At the HSE06 on r2SCAN geometries level, an O atom (bonded to 3 In and 1 Zn at 2.05 to 2.22 Å) in amorphous indium-zinc oxide (1:1 In:Zn) (pristine, quenched model 6) (remark: such values missed their lab check; a learned potential made the glass; the sign means little, as η is near 1) shows a quadrupole coupling C_Q of ¹⁷O of -3.25 MHz.

According to r2SCAN, an O atom (bonded to 1 Ga and 3 Zn; 3.60 Å from the defect) at interstitial H (charge -1; as a hydroxyl; nearest metals Zn at 2.4 Å, Zn at 2.5 Å, Zn at 2.5 Å, Ga at 2.5 Å and Zn at 2.9 Å) in amorphous In-Ga-Zn-O (In:Ga:Zn = 1:1:2) (remark: such values missed their lab check; a learned potential made the glass; it may ionize in a larger cell; metals trap two of the electrons, and in HSE06 such forms are almost never as stable as charge +1) has a quadrupole coupling C_Q of ¹⁷O of -2.71 MHz and a field-gradient asymmetry η of 0.54.

At the LAK on r2SCAN geometries level, an O atom (bonded to 1 Ga and 2 Zn; 2.92 Å from the defect) at an O vacancy (charge +2; the missing O was bonded to 1 Ga and 2 Zn; nearest metals Zn at 1.7 Å, Ga at 2.6 Å, Zn at 3.1 Å, Zn at 3.2 Å and Ga at 3.3 Å) in amorphous gallium-zinc oxide (1:2 Ga:Zn) (remark: such values missed their lab check; a learned potential made the glass) shows a quadrupole coupling C_Q of ¹⁷O of 3.21 MHz.

At the r2SCAN level, an O atom (bonded to 4 Zn; 3.98 Å from the defect) at interstitial H (charge -1; as a hydroxyl; nearest metals Zn at 2.3 Å, Zn at 2.3 Å, Zn at 2.4 Å, Zn at 2.6 Å and Zn at 2.9 Å) in amorphous gallium-zinc oxide (1:5 Ga:Zn) (remark: such values missed their lab check; a learned potential made the glass; it may ionize in a larger cell; metals trap two of the electrons, and in HSE06 such forms are almost never as stable as charge +1; includes a lasting rearrangement of the glass) shows a quadrupole coupling C_Q of ¹⁷O of -2.15 MHz and a field-gradient asymmetry η of 0.71.

At the HSE06 on r2SCAN geometries level, an O atom (bonded to 2 In and 1 Ga; 2.73 Å from the defect) at two interstitial H from a split H2 (charge 0; as one H on metal and a hydroxyl; the metals nearest to either H are In at 1.8 Å, Ga at 2.3 Å, In at 2.7 Å, In at 2.7 Å and In at 2.8 Å) in amorphous indium-gallium oxide (1:1 In:Ga) (remark: such values missed their lab check; a learned potential made the glass; the sign means little, as η is near 1) shows a quadrupole coupling C_Q of ¹⁷O of 4.64 MHz.

According to LAK on r2SCAN geometries, an O atom (bonded to 4 In; 3.87 Å from the defect) at an O vacancy (charge +2; the missing O was bonded to 4 In; nearest metals In at 2.3 Å, In at 2.4 Å, In at 2.5 Å, In at 2.8 Å and In at 3.0 Å) in amorphous indium-gallium oxide (2:1 In:Ga) (remark: such values missed their lab check; a learned potential made the glass) has a quadrupole coupling C_Q of ¹⁷O of -2.68 MHz.

According to LAK on r2SCAN geometries, an O atom (bonded to 1 In and 2 Ga; 2.44 Å from the defect) at an O vacancy (charge +2; the missing O was bonded to 1 In, 2 Ga and 1 Zn; nearest metals In at 2.3 Å, Zn at 2.4 Å, Ga at 2.6 Å, Ga at 2.7 Å and Ga at 3.1 Å) in amorphous In-Ga-Zn oxide (In:Ga:Zn = 3:2:1) (remark: such values missed their lab check; a learned potential made the glass) has a quadrupole coupling C_Q of ¹⁷O of 4.52 MHz.

According to r2SCAN, an O atom (bonded to 3 Ga at 1.81 to 1.89 Å) in amorphous Ga2O3 (defect-free, quenched sample 6) (remark: such values missed their lab check; a learned potential made the glass) has a quadrupole coupling C_Q of ¹⁷O of 5.75 MHz and a field-gradient asymmetry η of 0.11.